compound  space group  case  functional  remark  result  observed
CaMgPSbSr  Cmc2₁  conduction-band electrons  r2SCAN + SOC  -  (PF/τ)_max (300 K) 4.1 ×10¹⁰ W/(m K² s); (PF/τ)_max (600 K) 12 ×10¹⁰ W/(m K² s); (PF/τ)_max (900 K) 24 ×10¹⁰ W/(m K² s)  -
SeTeW  C2/m  absolute temperature 300 K  r2SCAN+rVV10  -  50% quantile of the κL-weighted phonon frequency distribution for a 100 nm grain size 62 cm^-1; 90% quantile of the κL-weighted phonon frequency distribution for a 100 nm grain size 118 cm^-1  -
bismuth diselenide  C2/m  -  r2SCAN+rVV10  without LO-TO splitting  ω_max(Γ) 266 cm^-1  -
AgInGeSe4  I-4  at 600 K  r2SCAN+rVV10  -  median free path ℓ of the phonons that carry heat 23 nm; v_median of heat-carrying phonons 1.5 km/s; median lifetime of heat-carrying phonons 13 ps  -
indium monotelluride  P6₃/mmc  -  r2SCAN+rVV10  -  formation enthalpy -0.44 eV atom⁻¹  InTe (I4/mcm): formation enthalpy -17.2 kcal/mol, or -0.373 eV/atom (298 K)
BaSn2F6  C2/c  holes  HSE06 + SOC  -  S (300 K, doping 1e+18 cm⁻³) 682 μV/K; S (300 K, doping 1e+19 cm⁻³) 484 μV/K; S (300 K, doping 1e+20 cm⁻³) 287 μV/K; S (300 K, doping 1e+21 cm⁻³) 107 μV/K  -
SrGe4O9  P321  electrons  r2SCAN + SOC  -  S (300 K, doping 1e+18 cm⁻³) -370 μV/K; S (300 K, doping 1e+19 cm⁻³) -183 μV/K; S (300 K, doping 1e+20 cm⁻³) -53 μV/K  -
Cu2CdSiS4  Pmn21  -  r2SCAN meta-GGA  -  per-axis rms displacement of Cu atoms from equilibrium at 298 K 0.124 Å; per-axis rms displacement of Cd atoms from equilibrium at 298 K 0.120 Å; per-axis rms displacement of Si atoms from equilibrium at 298 K 0.085 Å; per-axis rms displacement of S atoms from equilibrium at 298 K 0.095 Å  -